Calculated properties

compound & case & theory & remark & ΔG° at 25 °C [kJ/mol] \\
\hline
aqueous conversion of [Ce(NO3)(H2O)8]³⁺ (tricapped trigonal prismatic, singlet, ligand bound by 1 O) to [Ce(NO3)(H2O)7]³⁺ (capped square antiprismatic, singlet, ligand bound by 2 O) & balanced by liquid water; ligand, in any protonation state: nitrate & r²SCAN-D4/SMD//B3LYP-D4 with no outer waters & not checked against measurements & -16.3 \\
aqueous conversion of [Co(C6H12NO4)(H2O)2]⁺ (distorted octahedral, quartet, ligand bound by 2 alcohol OH, 1 amine N and 1 carboxyl O, protonated at coordinated alcohol O ×2) to [Co(C6H12NO4)(H2O)]⁺ (trigonal bipyramidal, quartet, ligand bound by 2 alcohol OH, 1 amine N and 1 carboxyl O, protonated at coordinated alcohol O ×2) & balanced by liquid water; ligand, in any protonation state: bicinate & ωB97M-V/SMD//B3LYP-D4 with no outer waters & not checked against measurements & 11.6 \\
the aqueous conversion of [WCl2(OH)4]²⁻ (octahedral, triplet) to [WOCl2(OH)2]²⁻ (trigonal bipyramidal, singlet) & balanced by liquid water & r²SCAN-D4/SMD//B3LYP-D4 with no outer waters & not checked against measurements & 57.7 \\
aqueous conversion of [Zn(C6H15NO3)(H2O)2]²⁺ (distorted octahedral, singlet, ligand bound by 3 alcohol OH and 1 amine N, protonated at coordinated alcohol O ×3) to [Zn(C6H15NO3)(H2O)]²⁺ (trigonal bipyramidal, singlet, ligand bound by 3 alcohol OH and 1 amine N, protonated at coordinated alcohol O ×3) & balanced by liquid water; ligand, in any protonation state: triethanolamine & LC-ωPBE-D3(BJ)/SMD//B3LYP-D4 with no outer waters & not checked against measurements & 0.2 \\
aqueous conversion of [Ti(C6H5O3)(OH)(H2O)3]²⁺ (distorted octahedral, singlet, ligand bound by 1 carbonyl O and 1 phenolic O) to [TiO(C6H6O3)(H2O)4]²⁺ (octahedral, singlet, ligand bound by 1 phenolic O, protonated at carbonyl O) & balanced by liquid water; ligand, in any protonation state: maltolate & r²SCAN-D4/SMD//B3LYP-D4 with no outer waters & not checked against measurements & 14.5 \\
aqueous conversion of [TiCl4(OH)(H2O)]²⁻ (octahedral, doublet) to [TiCl4(OH)]²⁻ (trigonal bipyramidal, doublet) & balanced with H2O(l) & ωB97M-V/SMD//B3LYP-D4 with no outer waters & not checked against measurements & 7.0 \\
aqueous conversion of [Co(CH2N5)(CH3N5)(OH)(H2O)3]⁺ (octahedral, singlet, ligand bound by 2 ring N, protonated at ring N) to [Co(CH2N5)2(H2O)4]⁺ (octahedral, quintet, ligand bound by 2 ring N) & balanced by liquid water; ligand, in any protonation state: 5-aminotetrazolate & LC-ωPBE-D3(BJ)/SMD//B3LYP-D4 with no outer waters & not checked against measurements & 14.5 \\
aqueous conversion of [Zr(H3SiO4)2(H2O)6]²⁺ (dodecahedral, singlet, ligand bound by 2 O, protonated at O ×6) to [Zr(H3SiO4)2(H2O)4]²⁺ (octahedral, singlet, ligand bound by 2 O, protonated at O ×6) & balanced by liquid water; ligand, in any protonation state: silicate & LC-ωPBE-D3(BJ)/SMD//B3LYP-D4 with no outer waters & not checked against measurements & -9.5 \\
aqueous conversion of [ReO3(C4H5O6)(H2O)] (distorted octahedral, singlet, ligand bound by 1 alcohol O and 1 carboxyl O, protonated at alcohol O and carboxyl O ×2) to [ReO2(C4H4O6)(OH)(H2O)] (octahedral, singlet, ligand bound by 1 alcohol O and 1 carboxyl O, protonated at alcohol O and carboxyl O) & balanced by liquid water; ligand, in any protonation state: L-tartrate & PBE0-D3(BJ)/SMD//B3LYP-D4 with no outer waters & not checked against measurements & 9.6 \\
the aqueous conversion of [Ce(C6H4NO2)(H2O)7]²⁺ (capped square antiprismatic, doublet, ligand bound by 1 carboxyl O and 1 ring N) to [Ce(C6H4NO2)(H2O)5]²⁺ (pentagonal bipyramidal, doublet, ligand bound by 1 carboxyl O and 1 ring N) & balanced by liquid water; ligand, in any protonation state: picolinate & ωB97M-V/SMD//B3LYP-D4 with no outer waters & not checked against measurements & 8.2 \\
aqueous conversion of [In(C6H18N4)(H2O)2]³⁺ (distorted octahedral, singlet, ligand bound by 4 amine N) to [In(C6H19N4)(OH)(H2O)2]³⁺ (octahedral, singlet, ligand bound by 3 amine N, protonated at amine N) & balanced by liquid water; ligand, in any protonation state: triethylenetetramine & PBE0-D3(BJ)/SMD//B3LYP-D4 with no outer waters & not checked against measurements & 7.9 \\
aqueous conversion of [Ba(C2H5O7P2)(H2O)6]⁻ (tricapped trigonal prismatic, singlet, ligand bound by 3 phosphoryl O, protonated at alcohol O and phosphoryl O) to [Ba(C2H5O7P2)(H2O)5]⁻ (dodecahedral, singlet, ligand bound by 3 phosphoryl O, protonated at alcohol O and phosphoryl O) & balanced by liquid water; ligand, in any protonation state: 1-hydroxyethane-1,1-diphosphonate & ωB97M-V/SMD//B3LYP-D4 with 12 explicit outer waters and a learned potential's vibrations & not checked against measurements; unsure by about 10 kJ/mol & 13.0 \\
the aqueous conversion of [Ag(C2H3O2)(OH)]⁻ (linear, singlet, ligand bound by 1 carboxyl O) to [Ag(C2H3O2)(OH)(H2O)]⁻ (T-shaped, singlet, ligand bound by 1 carboxyl O) & balanced by liquid water; ligand, in any protonation state: acetate & r²SCAN-D4/SMD//B3LYP-D4 with no outer waters & not checked against measurements & 22.7 \\
aqueous conversion of [Ba(C4H5O6)(H2O)8]⁺ (tricapped trigonal prismatic, singlet, ligand bound by 1 carboxyl O, protonated at alcohol O ×2 and carboxyl O) to [Ba(C4H5O6)(H2O)7]⁺ (dodecahedral, singlet, ligand bound by 1 carboxyl O, protonated at alcohol O ×2 and carboxyl O) & balanced by liquid water; ligand, in any protonation state: L-tartrate & ωB97M-V/SMD//B3LYP-D4 with no outer waters & not checked against measurements & 3.9 \\
aqueous conversion of [La(SO4)(OH)(H2O)6] (distorted dodecahedral, singlet, ligand bound by 1 sulfuryl O) to [La(SO4)(OH)(H2O)4] (octahedral, singlet, ligand bound by 1 sulfuryl O) & balanced by liquid water; ligand, in any protonation state: sulfate & ωB97M-V/SMD//B3LYP-D4 with no outer waters & not checked against measurements & -0.6 \\
the aqueous conversion of [Ti(C6H4O2)2(OH)(H2O)]⁻ (distorted octahedral, singlet, ligand bound by 4 phenolic O) to [Ti(C6H4O2)(C6H5O2)(OH)2(H2O)]⁻ (octahedral, singlet, ligand bound by 3 phenolic O, protonated at phenolic O) & balanced by liquid water; ligand, in any protonation state: catecholate & LC-ωPBE-D3(BJ)/SMD//B3LYP-D4 with no outer waters & not checked against measurements & 13.5 \\
aqueous conversion of [Y(C2O4)(OH)(H2O)5] (dodecahedral, singlet, ligand bound by 2 carboxyl O) to [Y(C2O4)(OH)(H2O)4] (pentagonal bipyramidal, singlet, ligand bound by 2 carboxyl O) & balanced by liquid water; ligand, in any protonation state: oxalate & ωB97M-V/SMD//B3LYP-D4 with 12 explicit outer waters and a learned potential's vibrations & not checked against measurements; unsure by about 10 kJ/mol & 4.0 \\
the aqueous conversion of [Cu(C6H5N3)2(H2O)]⁺ (T-shaped, singlet, ligand bound by 2 ring N, protonated at ring N ×2) to [Cu(C6H5N3)2]⁺ (linear, singlet, ligand bound by 2 ring N, protonated at ring N ×2) & balanced by liquid water; ligand, in any protonation state: benzotriazole & ωB97M-V/SMD//B3LYP-D4 with no outer waters & not checked against measurements & -4.9 \\
aqueous conversion of [Cu(C2H6O2)(H2O)2]⁺ (distorted T-shaped, singlet, ligand bound by 1 alcohol OH, protonated at alcohol O and coordinated alcohol O) to [Cu(C2H6O2)(H2O)]⁺ (T-shaped, singlet, ligand bound by 2 alcohol OH, protonated at coordinated alcohol O ×2) & balanced by liquid water; ligand, in any protonation state: ethylene glycol & LC-ωPBE-D3(BJ)/SMD//B3LYP-D4 with no outer waters & not checked against measurements & -8.3 \\
aqueous conversion of [Hf(C3H2O4)(OH)(H2O)5]⁺ (square antiprismatic, singlet, ligand bound by 2 carboxyl O) to [Hf(C3H2O4)(OH)(H2O)3]⁺ (octahedral, singlet, ligand bound by 2 carboxyl O) & balanced by liquid water; ligand, in any protonation state: malonate & LC-ωPBE-D3(BJ)/SMD//B3LYP-D4 with no outer waters & not checked against measurements & -22.5 \\
aqueous conversion of [Cu(NO3)3]²⁻ (distorted trigonal planar, singlet, ligand bound by 3 O) to [Cu(NO3)3(H2O)]²⁻ (tetrahedral, singlet, ligand bound by 3 O) & balanced by liquid water; ligand, in any protonation state: nitrate & LC-ωPBE-D3(BJ)/SMD//B3LYP-D4 with no outer waters & not checked against measurements & 10.7 \\
the aqueous conversion of [Pb(H3SiO4)(OH)(H2O)2] (seesaw, singlet, ligand bound by 1 O, protonated at O ×3) to [Pb(H3SiO4)(OH)(H2O)] (trigonal pyramidal, singlet, ligand bound by 1 O, protonated at O ×3) & balanced by liquid water; ligand, in any protonation state: silicate & LC-ωPBE-D3(BJ)/SMD//B3LYP-D4 with no outer waters & not checked against measurements & -8.1 \\
aqueous conversion of [Ti(C6H4O2)(H2O)4]⁺ (octahedral, doublet, ligand bound by 2 phenolic O) to [Ti(C6H5O2)(OH)(H2O)3]⁺ (octahedral, doublet, ligand bound by 1 phenolic O and 1 phenolic OH, protonated at coordinated phenolic O) & balanced by liquid water; ligand, in any protonation state: catecholate & r²SCAN-D4/SMD//B3LYP-D4 with no outer waters & not checked against measurements & 13.0 \\
the aqueous conversion of [Hf(C2H3NO2)(OH)4]²⁻ (distorted octahedral, singlet, ligand bound by 1 O on N and 1 carbonyl O) to [Hf(C2H4NO2)(OH)5]²⁻ (pentagonal bipyramidal, singlet, ligand bound by 1 O on N and 1 carbonyl O, protonated at amide N) & balanced by liquid water; ligand, in any protonation state: acetohydroxamate & ωB97M-V/SMD//B3LYP-D4 with no outer waters & not checked against measurements & 15.0 \\